Simulation summary

crystal, case, method, remark, core-level In 3d binding-energy shift (relative to the same atom without the defect) [eV]
amorphous Al2O3 film on amorphous InGaZn4O7, In atom (bonded to 4 O at 2.02 to 2.14 Å and 1 F at 2.10 Å; bonded to the added F; 2.7 Å into the amorphous InGaZn4O7 from the interface) at an O vacancy with added F (charge +1; 1.0 Å into the amorphous InGaZn4O7 from the interface) in a stack, r²SCAN ΔSCF on HSE06 geometries, atoms' shifts narrowly missed their lab check; one small model of the interface; includes a wider rearrangement of the stack, 0.37